Computed values

1. Sn2GeSe3 (Immm, #71): r²SCAN+rVV10 optical reflectivity R at 450 nm 67 %, optical reflectivity R at 550 nm 67 %, optical reflectivity R at 633 nm 62 %, optical reflectivity R at 650 nm 62 %
2. Nb2V3Ru (R-3m): r²SCAN formation enthalpy -0.2 eV per atom
3. CsRbGeSe2S (C2/m, #12): r²SCAN+rVV10 nearest-neighbour Ge–Se distance 2.29 angstrom, nearest-neighbour Ge–S distance 2.31 angstrom, nearest-neighbour Rb–Se distance 3.37 angstrom, nearest-neighbour Cs–Se distance 3.60 angstrom
4. CuAu2Sn4 (C2/m, #12): r²SCAN EFG Vzz (Cu) -3.87 ×10²¹ V/m², copper electric field gradient (EFG) asymmetry parameter 0.00, absolute value of eQV_zz/h at the copper nucleus 20.6 MHz, highest ν_NQR(Cu) 10.3 MHz
5. Rb2HgSiTe4 (I-42m): r²SCAN+rVV10 formation enthalpy -0.7 eV per atom
6. KCrTeO6 (P312, #149): r²SCAN net magnetization 0.0 Bohr magnetons per atom
7. Ba2Zn2Sb3 (C2/m): HSE computed minimum vertical gap between the valence and conduction bands 0.35 eV, computed Eg (with SOC) 0.20 eV, computed lowest direct bandgap including spin-orbit interaction 0.31 eV
8. LaInAl (P-6m2, #187): r²SCAN unscreened Drude ħω_p 3.66 eV, minimum unscreened ħω_p over polarizations 3.16 eV, energy of the lowest-lying plasmon 12.05 eV, solar absorptance of an opaque sample 51 %, visible light transmittance of a 10 nm film 30 %, width of the photon-energy range with hyperbolic dispersion 0.00 eV